Calculated properties

crystal & space group & system & method & result \\
\hline
Au1 Ti1 Zn2 & - & thin film exposing the (110) face, t ≈ 9 Å, outermost Zn atoms replaced with Ag & HSE06 & calculated band gap 0.00 eV \\
Te8 Ti1 W1 Zr2 & P1̄ & - & OFR2 & DOS within ~0.4 eV of EF 0.548 states/eV per atom \\
NiPd5InSn & Amm2 & - & MACE-MPA-0 (machine-learned potential) & formation energy from the elements -0.39 eV per atom \\
Nb1 Ru3 & I4/mmm & (100) facet, 3.8 Å thin film & r²SCAN & avg. NN distance rNN 2.511 Å; slab thickness between the outermost nuclei 2.223 Å; separation of the closest pair of atoms 2.506 Å \\